First-principles data

formula	case	method	remark	result
gaseous AsH	name: arsenic monohydride	binary-encounter-Bethe (BEB) theory on G0W0 levels//ωB97X-D3(BJ)	this method missed its lab check	peak total electron-impact ionization cross section 4.83 Å²
gaseous Mo(C6H6)(CO)2	name: (benzene)dicarbonylmolybdenum	binary-encounter-Bethe (BEB) theory on G0W0 levels//ωB97X-D3(BJ)	not checked against measurements	peak total electron-impact ionization cross section 27.7 Å²; electron energy at the peak of the ionization cross section 74 eV
gaseous InH(OtBu)	name: (tert-butoxo)hydridoindium	binary-encounter-Bethe (BEB) theory on Hartree-Fock orbitals with an ωB97M-V threshold	this method missed its lab check	peak total electron-impact ionization cross section 16.4 Å²
gaseous AsH(NH2)	name: amidohydridoarsenic	binary-encounter-Bethe (BEB) theory on Hartree-Fock orbitals with an ωB97M-V threshold	this method missed its lab check	peak total electron-impact ionization cross section 7.08 Å²
gaseous Cd(OH)	name: hydroxocadmium	binary-encounter-Bethe (BEB) theory on Hartree-Fock orbitals with an ωB97M-V threshold	this method missed its lab check	peak total electron-impact ionization cross section 6.23 Å²
gaseous CuF(vtms)	name: fluoro(vinyltrimethylsilane)copper	binary-encounter-Bethe (BEB) theory on G0W0 levels//ωB97X-D3(BJ)	not checked against measurements	peak total electron-impact ionization cross section 21.4 Å²; electron energy at the peak of the ionization cross section 87 eV
gaseous InPhCl2	name: dichloro(phenyl)indium	binary-encounter-Bethe (BEB) theory on Hartree-Fock orbitals with an ωB97M-V threshold	this method missed its lab check	peak total electron-impact ionization cross section 21.5 Å²
gaseous AlFI	name: fluoroiodoaluminium	binary-encounter-Bethe (BEB) theory on G0W0 levels//ωB97X-D3(BJ)	this method missed its lab check	peak total electron-impact ionization cross section 9.40 Å²
gaseous RuO3	name: ruthenium trioxide	binary-encounter-Bethe (BEB) theory on G0W0 levels//ωB97X-D3(BJ)	not checked against measurements	peak total electron-impact ionization cross section 8.84 Å²; electron energy at the peak of the ionization cross section 97 eV
gaseous CuBr	name: copper monobromide	binary-encounter-Bethe (BEB) theory on G0W0 levels//ωB97X-D3(BJ)	not checked against measurements	peak total electron-impact ionization cross section 7.63 Å²; electron energy at the peak of the ionization cross section 92 eV
gaseous SiHFBr2	name: dibromofluorosilane	binary-encounter-Bethe (BEB) theory on G0W0 levels//ωB97X-D3(BJ)	this method missed its lab check	peak total electron-impact ionization cross section 12.0 Å²
gaseous YCp2(SH)	name: bis(cyclopentadienyl)(sulfanyl)yttrium	binary-encounter-Bethe (BEB) theory on Hartree-Fock orbitals with an ωB97M-V threshold	not checked against measurements	peak total electron-impact ionization cross section 29.5 Å²; electron energy at the peak of the ionization cross section 70 eV
gaseous HOCl	name: hypochlorous acid	binary-encounter-Bethe (BEB) theory on G0W0 levels//ωB97X-D3(BJ)	this method missed its lab check	peak total electron-impact ionization cross section 5.31 Å²
gaseous GaCl3(thf)	name: trichloro(tetrahydrofuran)gallium	binary-encounter-Bethe (BEB) theory on Hartree-Fock orbitals with an ωB97M-V threshold	this method missed its lab check	peak total electron-impact ionization cross section 22.0 Å²
gaseous GaMeCl	name: chloro(methyl)gallium	binary-encounter-Bethe (BEB) theory on G0W0 levels//ωB97X-D3(BJ)	this method missed its lab check	peak total electron-impact ionization cross section 10.0 Å²
gaseous ZnEt(SMe)	name: ethyl(methanethiolato)zinc	binary-encounter-Bethe (BEB) theory on Hartree-Fock orbitals with an ωB97M-V threshold	this method missed its lab check	peak total electron-impact ionization cross section 15.2 Å²